Computed values

Sc5Te3 (P63/mcm) was studied in DFT-r2SCAN, where its orbital-resolved DOS at E_F for Sc 3d (eV⁻¹ per Sc atom) equals 0.74, its orbital-resolved DOS at E_F for Te 5s (eV⁻¹ per Te atom) equals 0.008 and its orbital-resolved DOS at E_F for Te 5p (eV⁻¹ per Te atom) equals 0.041.